{"formula": "InAuSe2", "sg": "P4_2/m", "xc": "r2SCAN+rVV10", "∂E_g/∂p [meV/GPa]": -167, "computed ∂E_g/∂(ln V) [eV]": 2.62, "computed rate of change of the minimum vertical gap with the natural logarithm of volume [eV]": 0.77, "bulk modulus under hydrostatic loading [GPa]": 15.7}
{"formula": "Ag3Br2Cl", "sg": "P3m1", "xc": "r2SCAN+rVV10", "∂E_g/∂p [meV/GPa]": -41.2, "computed ∂E_g/∂(ln V) [eV]": 1.45, "computed rate of change of the minimum vertical gap with the natural logarithm of volume [eV]": 1.45, "bulk modulus under hydrostatic loading [GPa]": 35.2}
{"formula": "Ba2BN2Cl", "sg": "I4_132", "xc": "r2SCAN", "∂E_g/∂p [meV/GPa]": 48.1, "computed ∂E_g/∂(ln V) [eV]": -2.42, "computed rate of change of the minimum vertical gap with the natural logarithm of volume [eV]": -2.51, "bulk modulus under hydrostatic loading [GPa]": 50.3}
{"formula": "Fe2Ge3O8", "sg": "C2/m", "xc": "r2SCAN+U", "∂E_g/∂p [meV/GPa]": 26.8, "computed ∂E_g/∂(ln V) [eV]": -4.28, "computed rate of change of the minimum vertical gap with the natural logarithm of volume [eV]": -4.04, "volume dependence of the magnetic moment, ∂ln m/∂ln V": 0.02, "bulk modulus under hydrostatic loading [GPa]": 160}